When MnCu2Ga (No. 225) (relaxed from Fm-3m) is calculated with RPA@PBEsol (remark: doubtful: it includes the strain energy of another functional's geometry), the E_form is -0.12 eV atom⁻¹.
When Sc4NiAu2Ga (No. 166) is calculated with r2SCAN+rVV10, the E_form is -0.71 eV atom⁻¹.
We ran PBEsol on LuNiAl2 (No. 63) and found that its E_form is -0.65 eV atom⁻¹.
When Mo2VReTe8 (No. 44) is calculated with LDA (remark: doubtful: it includes the strain energy of another functional's geometry), the E_form is -0.15 eV atom⁻¹.
When BaCdAg2Te2F2 (No. 99) is calculated with LDA, the E_form is -1.48 eV atom⁻¹.
We ran PET-OMat-S (machine-learned potential) on SnNbMoS6 (No. 156) (remark: doubtful: it includes the strain energy of another functional's geometry) and found that its E_form is -0.58 eV atom⁻¹.
When Hf3TaC4 (No. 221) is calculated with PET-MAD-S 1.6 (machine-learned potential), the E_form is -1.04 eV atom⁻¹.
When K4Co7O16 (No. 4) is calculated with r2SCAN+rVV10, the E_form is -1.26 eV atom⁻¹.
We ran r2SCAN on Ni5GaP (No. 123) and found that its E_form is -0.45 eV atom⁻¹.
When La2BiTe (No. 67) is calculated with r2SCAN+SOC, the E_form is -1.58 eV atom⁻¹.
We ran LDA on In4Al3N2Sb5 (No. 160) (remark: doubtful: it includes the strain energy of another functional's geometry) and found that its E_form is 0.04 eV atom⁻¹.
We ran PBEsol on InAlS2 (R-3m) and found that its E_form is -0.78 eV atom⁻¹.